{"compound": "tetragonal SrPd2Ga2", "space_group": "I4/mmm, no. 139", "method": "r²SCAN", "formation energy [eV/atom]": -0.68}
{"compound": "LiSrPuSe3", "space_group": "P21/m", "method": "r²SCAN+rVV10", "formation energy [eV/atom]": -1.91}
{"compound": "orthorhombic CaLa2N2", "space_group": "Immm, no. 71", "method": "r²SCAN", "formation energy [eV/atom]": -1.12}
{"compound": "monoclinic (H3O)Br·H2O", "space_group": "P21/c, no. 14", "method": "r²SCAN+rVV10", "formation energy [eV/atom]": -0.93}
{"compound": "trigonal ordered Rb0.5K0.5ZnSb", "space_group": "P-3m1, no. 164", "method": "r²SCAN+rVV10", "formation energy [eV/atom]": -0.50}
{"compound": "monoclinic Cu5Au6Ga", "space_group": "P2/m, no. 10", "method": "r²SCAN", "formation energy [eV/atom]": -0.07}
{"compound": "cubic Ba2BiIrO6", "space_group": "Fm-3m, no. 225", "method": "r²SCAN", "formation energy [eV/atom]": -1.90}
{"compound": "Ra2AuInO4", "space_group": "P4/mmm", "method": "r²SCAN", "formation energy [eV/atom]": -2.03}
{"compound": "triclinic KLiS5", "space_group": "P-1, no. 2", "method": "r²SCAN+rVV10", "formation energy [eV/atom]": -0.61}
{"compound": "trigonal NaHgInCl6", "space_group": "P-31c, no. 163", "method": "r²SCAN+rVV10", "formation energy [eV/atom]": -1.40}
{"compound": "orthorhombic Y8Mg", "space_group": "Fmmm, no. 69", "method": "r²SCAN", "formation energy [eV/atom]": 0.05}
{"compound": "CoPdSe4", "space_group": "P21/c", "method": "r²SCAN", "formation energy [eV/atom]": -0.29}
{"compound": "monoclinic C4H10ClNO3", "space_group": "P21, no. 4", "method": "r²SCAN+rVV10", "formation energy [eV/atom]": -0.55}
{"compound": "monoclinic La3Pt4Al7", "space_group": "C2/m, no. 12", "method": "r²SCAN", "formation energy [eV/atom]": -1.01}
{"compound": "triclinic Cs4HgP2S8", "space_group": "P-1, no. 2", "method": "r²SCAN+rVV10", "formation energy [eV/atom]": -0.99}
{"compound": "orthorhombic CrCo6Ga5", "space_group": "Cmmm, no. 65", "method": "r²SCAN", "formation energy [eV/atom]": -0.14}
{"compound": "orthorhombic Zr2Ni2In", "space_group": "Cmmm, no. 65", "method": "r²SCAN", "formation energy [eV/atom]": -0.51}
{"compound": "monoclinic Li5AlSi2O8", "space_group": "C2, no. 5", "method": "r²SCAN", "formation energy [eV/atom]": -2.78}
{"compound": "orthorhombic V3Cu", "space_group": "Cmmm, no. 65", "method": "r²SCAN", "formation energy [eV/atom]": 0.01}
{"compound": "tetragonal Mg3O(CO3)2", "space_group": "I-42m, no. 121", "method": "r²SCAN", "formation energy [eV/atom]": -2.23}
{"compound": "monoclinic C11H11N3", "space_group": "C2, no. 5", "method": "r²SCAN+rVV10", "formation energy [eV/atom]": -0.02}
{"compound": "Tl2AuBr4", "space_group": "P4/mmm", "method": "r²SCAN+rVV10", "formation energy [eV/atom]": -0.60}
{"compound": "monoclinic TiCu6Zn", "space_group": "C2/m, no. 12", "method": "r²SCAN", "formation energy [eV/atom]": -0.08}
{"compound": "UZr2S6", "space_group": "P-31m", "method": "r²SCAN+rVV10", "formation energy [eV/atom]": -1.75}